According to hybrid DFT (HSE06), a Mg-on-Ga substitution adjacent to a Mn-on-Ga substitution in α-gallium mononitride (charge 0, spin 3/2, about Cs symmetry, nucleus: Ga with 4 N at 1.94 to 1.95 Å, 3.22 Å from the atom with the most spin, mean of 2 alike) has a ⁶⁹Ga nuclear quadrupole coupling eQV_zz/h of 4.93 MHz, a η_Q of 0.58, a spin density integrated over the atom's Voronoi cell of 0.013 electrons, a s-orbital spin population in the atom's PAW sphere of 0.003 electrons, a spin-up minus spin-down p occupation in the atom's PAW sphere of 0.006 electrons and a d-projected spin magnetization within the atom's PAW sphere of 0.003 electrons.
According to PBEsol on r2SCAN geometries, an extra Ni atom in borophosphosilicate glass with 3 B and 2 P per 14 Si (net charge 0, mean of the cells) (remark: not checked against measurements; the glass is a bond-switching model; an electronic state is unsure) has an activation barrier for moving 10 Å from the ground-state site of 1.63 eV.
At the PBEsol ΔSCF on r2SCAN+rVV10 geometries level, a Br atom (bonded to 3 Ir of the surface; Br-surface Ir 2.60 to 2.62 Å) of reacted SiBr4 (split into Br2Si (on Ir and O) and 2 × Br (on Ir)) on (2×2)-O_fcc/Ir(111) at θ_O = 0.25 (0.98 nm⁻² coverage) (remark: not checked against measurements; other products may be lower) shows a Br 3d5/2 BE shift (after adding the work function of the surface without adsorbates, reference: Br attached to Si in SiBr4 vapor) of -1.65 eV.
According to RPBE//rev-vdW-DF2, AlCl2(a) → AlCl(a) + Cl(a) on the Al-terminated (10-11) face of Ni2Al3 has an E_TS − E_IS, with the adsorbed reactant as initial state of 0.20 eV.
According to DFT (r2SCAN), Li in an interstitial position in MgO2Zn (Pmc21) (alloy with an ordered atomic arrangement) has a QTAIM charge of the Li atom with the defect in the +1 charge state of 0.88 e.
At the hybrid DFT (HSE06) level, the Si_Hf substitution in the TiN(001)/amorphous HfO2/TiN(001) sandwich (interface 1, a-HfO2 side, 3.1 Å from the electrode's outermost atomic plane, N_1O_5-coordinated site, 8.6×10¹³/cm²) (remark: one site in one model; the defect moves or rebonds away from this site; includes a wider rearrangement of the stack; a hybrid's energy for a metal is a doubtful reference; not checked against measurements) shows a formation energy E_f with E_F set by the electrode (Si and hcp Hf references) of 2.95 eV.
At the PBEsol on r2SCAN geometries level, La dissolved in moly disilicide (MoSi2) (I4/mmm) (element-rich limits at μ_i = μ_i(pure element) or where a vacancy formation energy reaches zero, other compounds neglected) (remark: the same calculation in r2SCAN missed its lab check; may not be converged with the cell's size; this route is in doubt) shows an activation energy for Si-vacancy-mediated diffusion at equilibrium under Mo-rich conditions, referenced to the most stable site of 1.27 eV and an activation energy for Si-vacancy-mediated diffusion at equilibrium under Si-rich conditions, referenced to the most stable site of 2.17 eV.
According to ωB97M-V//ωB97X-D3(BJ), the gas-phase ligand-exchange reaction TaH2Cl3 + BH3 → TaH3Cl2 + BH2Cl (remark: not checked against measurements) has a Δ_rH(298 K) of 45.6 kJ mol⁻¹, a Gibbs free energy of reaction at 100 °C and 1 bar of 37.3 kJ mol⁻¹, a Gibbs free energy of reaction at 200 °C and 1 bar of 34.8 kJ mol⁻¹, a Gibbs free energy of reaction at 300 °C and 1 bar of 32.4 kJ mol⁻¹ and a Gibbs free energy of reaction at 400 °C and 1 bar of 29.9 kJ mol⁻¹.
At the DFT (PBEsol) level, the band of the scissor of NH2 bonded to Si (the higher in wavenumber of 2 such; one mode per cell) at the reacting site before the step N-HfCl(NH2)2* + NH3 → N-Hf(NH2)3* + HCl (earlier: HfCl4 binds at N-H and loses Cl as HCl, then NH3 replaces the grafted group's Cl with NH2, releasing HCl (twice)) on β-Si3N4(0001) with 6.0 NH2/nm² and 6.0 NH/nm² (slab model with a cell area of 1.5 nm²) (remark: not checked against measurements) shows an absolute IR intensity A per cell (E-field perpendicular to the surface) of 19 km/mol.
At the r2SCAN ΔSCF on HSE06 geometries level, an O atom (bonded to 2 Si at 1.64 Å with an angle of 149°; 1.6 Å from the defect's centre; at the Si/SiO2 interface at the channel's lower face) at a Si dangling bond (backed by two Si and one O) (charge 0; spin moment 1 μB; 0.5 Å into the Si from the Si/SiO2 interface at the channel's lower face) in a stack of film of Hf0.5Zr0.5O2 on SiO2-covered Si(001) (remark: atoms' shifts narrowly missed their lab check; one small model of the interface; the mean of any spin-split line) shows a change in the same atom's O 1s binding energy on introducing the defect of -0.08 eV.
At the B2GP-PLYP-D3(BJ)//ωB97X-D3(BJ) level, the gas-phase dissociative ionization e⁻ + WCl5(py) → WCl5 + pyridine⁺ + 2 e⁻ (py: pyridine) (remark: not checked against measurements) shows a thermodynamic threshold energy at 0 K of 10.57 eV.
At the DFT (r2SCAN) level, Cl at the coincidence interface of Ru(0001) with β-Si3N4(0001) (area per solute 1.58 nm², supercell with 25:3 surface cells, rotation angle 30°, in-plane strains in Si3N4 of 2.6% and 2.6%) (remark: this method missed its lab check; an idealized interface, with no sites tried inside the Si3N4; the fracture surfaces are metastable; includes a transfer of charge that parted faces wouldn't have) shows a change in ideal work of separation per segregant atom, Rice-Wang thermodynamic model, segregant on the Si3N4 fracture surface (negative if embrittling) of -2.64 eV and a change in interfacial work of separation ΔW_sep per area, solute on the Si3N4 side after fracture of -0.27 J/m2.